First-principles data

BEEF-vdW, on RPBE's structures run on monoclinic NbTi2C2 [C2/c, No. 15], (10-1) face finished: adsorption energy of Cl by BEEF-vdW = -2.83 eV
BEEF-vdW, on RPBE's structures run on orthorhombic Al4NiY [Cmcm, No. 63], (112) face finished: adsorption energy of Cl by BEEF-vdW = -2.11 eV
BEEF-vdW, on RPBE's structures run on monoclinic In3Au4Li2 [C2/m, No. 12], (100) face, slab: large (remark: relaxed again to a volume 8% larger than its try's) finished: adsorption energy of Cl by BEEF-vdW = -1.26 eV
BEEF-vdW, on RPBE's structures run on orthorhombic CuNiEr [Imma, No. 74], (211) face, slab: large finished: adsorption energy of Cl by BEEF-vdW = -2.65 eV, adsorption energy of OH by BEEF-vdW = -2.23 eV, adsorption energy of Cl less that of OH by BEEF-vdW = -0.42 eV
BEEF-vdW, on RPBE's structures run on orthorhombic Cu3Ni3Ti2 [Pmm2, No. 25], (001) face, slab: large finished: adsorption energy of Cl by BEEF-vdW = -1.60 eV, adsorption energy of OH by BEEF-vdW = -0.94 eV, adsorption energy of Cl less that of OH by BEEF-vdW = -0.66 eV
BEEF-vdW, on RPBE's structures run on trigonal In3Ag4Na2 [P-3m1, No. 164], (10-10) face, slab: large (remark: relaxed again into space group C2/m, with a volume 11% larger than its try's) finished: adsorption energy of Cl by BEEF-vdW = -1.72 eV
BEEF-vdW, on RPBE's structures run on monoclinic In2Mg7 [C2/m, No. 12], (11-3) face, slab: large finished: adsorption energy of Cl by BEEF-vdW = -2.04 eV, adsorption energy of OH by BEEF-vdW = -1.89 eV, adsorption energy of Cl less that of OH by BEEF-vdW = -0.16 eV
BEEF-vdW, on RPBE's structures run on monoclinic Ti3Hf2C4 [C2/m, No. 12], (001) face finished: adsorption energy of Cl by BEEF-vdW = -3.36 eV